First-principles data

AlF₃ (aluminum fluoride) (space group R3̄c), with the lattice vectors of FeF₃ by LDA (remark: doubtful: a control may not isolate what it is meant to, or may not be quite as described) -> computed Eg (direct) 6.741 eV
O₄SiTi (space group F4̄3m) by HSE06 -> computed Eg (direct) 5.928 eV
GeSi (space group P3m1) by SCAN -> computed Eg (direct) 1.068 eV
CuAlS2 (space group P63/mmc) by HSE06 -> computed Eg (direct) 2.719 eV; vs measured: CuAlS2 (I-42d): band gap = 3.58 eV (single crystal, A exciton series limit, low temperature, exciton reflectivity)
Al₄AsGaP₄ (space group R3m), at 4 gigapascals by PBEsol -> computed Eg (direct) 1.935 eV
Na2FI (space group R-3m) by HSE06@PBE -> computed Eg (direct) 2.684 eV
Li12Sc4SO11 (space group Amm2) by B3LYP -> computed Eg (direct) 1.413 eV
Hf₃TiO₈ (hafnium titanium oxide) (space group Immm), [100] axis strained uniaxially by +1.5% by PBEsol -> computed Eg (direct) 2.535 eV
Al4P2AsSb (space group Pmm2) by HSE06@PBE -> computed Eg (direct) 1.609 eV
PbCdO₂ (lead cadmium oxide) (space group P4mm), with the lattice vectors of PbZnO₂ by HSE06@PBE -> computed Eg (direct) 2.561 eV
SnSi3O8 (space group C2/m) by GW (G₀W₀@PBEsol) -> computed Eg (direct) 5.326 eV
BiS₃Sb₃Te₃, sheet by PBE -> computed Eg (direct) 1.070 eV